| crystal | symmetry | system | method | theoretical VBM–CBM gap [eV] | measured |
|---|---|---|---|---|---|
| beta-cristobalite silicon(IV) oxide | I-42d | [100] axis strained uniaxially by +1% | RS-DDH | 10.15 | unstrained SiO2 (amorphous, fused silica): band gap 9.0 eV (298 K) |
| tetragonal ZnAl2SnN4 | I-4 | - | DFT (r2SCAN) | 2.24 | - |
| γ-MoNi3 | - | - | HISS | 0.00 | - |
| rhombohedral Zr2ZnC | R-3m | - | LAK | 0.00 | - |